Simulation summary

Calculations on melilite-type MgEu₂Si₂O₇ with PBEsol+U yield a high-frequency dielectric constant of 3.11, an ionic dielectric constant of 6.02, an index of refraction (n) of 1.76, a linear birefringence of 0.022, an electronic zero-frequency reflectivity R(0) of 0.076 and an αe of 16.3 Å³ per formula unit.

Calculations on triclinic SrSi₇P₁₀ (space group P1, #1) with r2SCAN meta-GGA yield a maximum TSM electromechanical coupling k² of 2.8 %, a thin-film piezo coefficient e31f (max.) of 0.53 C/m2 and a maximum energy harvesting figure of merit of 1.9 GPa.

Calculations on conduction-band electrons in monoclinic tin(II) iodide (space group C2/m, #12) with HSE06 + SOC yield a peak τ-scaled power factor σS²/τ at room temperature under the constraint abs(S) ≥ 100 μV K⁻¹ of 3.5 ×10¹⁰ W/(m K² s).

Calculations on rhombohedral Sn₃Bi₂Se₆ (space group R-3m, #166) with r2SCAN+rVV10 yield a 1D u_rms(Bi) at 0 K of 0.038 Å, a 1D u_rms(Sn) at 0 K of 0.046 Å and a 1D u_rms(Se) at 0 K of 0.046 Å.

Calculations on monoclinic CeB₄O₈H₂Cl (space group Cc, #9) with r2SCAN+U yield a 1D u_rms(Ce) at 298 K of 0.074 Å, a 1D u_rms(H) at 298 K of 0.176 Å, a 1D u_rms(B) at 298 K of 0.075 Å, a 1D u_rms(O) at 298 K of 0.088 Å and a 1D u_rms(Cl) at 298 K of 0.108 Å.

With r2SCAN meta-GGA, we obtain for cubic ordered Zr₀.₁₂₅Ti₀.₈₇₅N (space group Fm-3m, #225) a dν/dP of the highest-wavenumber mode of 3.4 cm-1/GPa, a mode Grüneisen parameter γ of the highest optical phonon of 1.47, a lowest mode Grüneisen parameter γi, excluding modes below 50 cm-1 of 1.17 and a K of 288 GPa.

Calculations on tetragonal Ga₂GeS (space group I-42d, #122) with r2SCAN meta-GGA (remark: signs depend on the cell's orientation) yield an EO coefficient r63 of 3.93 pm/V and an EO coefficient r41 of 3.28 pm/V.

With r2SCAN + SOC, we obtain for cubic ordered Mg₀.₂₅Hg₀.₇₅S (space group P-43m, #215) (remark: The undoped crystal's own electrons and holes change the coefficient by 10 μV/K or more up to 10¹⁹ per cm³ at 900 K, and the second set's often at heavier doping and lower temperature too. Those values hang on the gap, and on giving electrons and holes the same relaxation time. r2SCAN usually makes a gap too narrow. HSE06 gives these bands a gap of 1.36 eV) a σ/τ at zero doping and T = 600 K of 0.0036 ×10¹⁸ per Ω m s and a σ/τ at zero doping and T = 900 K of 0.078 ×10¹⁸ per Ω m s.